Simulation summary

CrIr₂Ni₉ (P4/mmm), with the lattice vectors of CrFe₂Ni₉ / DFT-LDA / density of states within about 0.4 eV of the Fermi energy 1.598 states/eV per atom / spin polarisation of the electronic states near the Fermi level 11.99 % / maximum local spin moment 1.767 Bohr magnetons